Calculated properties

When RuPdNi2B2 [Fmm2] is calculated with r2SCAN, the cell parameter a is 4.492 Å, the lattice parameter b is 7.341 Å, the c-axis lattice parameter is 7.354 Å, the theoretical density is 9.490 g/cm3, the average nearest-neighbor distance ⟨dNN⟩ is 2.202 Å and the mean separation ⟨d⟩ between ruthenium and its 15 closest neighbors is 2.586 Å. We ran PBEsol on the point defect Mn(Zn) (12-fold site) in Ti₃Zn₃N [#227] (site fraction 1/12) and found that its cell parameter a is 11.30 Å, its average nearest-neighbor distance at the 12-coordinate dopant site is 2.668 Å and its relative change in mean atomic volume is -0.558 %. When the point defect Ru(V) (12-fold site) in V₅Se₄ [#87] (site fraction 1/15) is calculated with PBEsol, the cell parameter a is 9.204 Å, the c-axis lattice parameter is 3.267 Å, the average nearest-neighbor distance at the 12-coordinate dopant site is 2.675 Å and the relative change in mean atomic volume is 0.287 %. When the point defect Ag(Cd) (site 4 of 6) in Cd₆STe₅ [#156] (site fraction 1/18) is calculated with r2SCAN, the cell parameter a is 4.532 Å, the c-axis lattice parameter is 22.45 Å, the average nearest-neighbor distance at the 4-coordinate dopant site is 2.762 Å and the relative change in mean atomic volume is -0.759 %.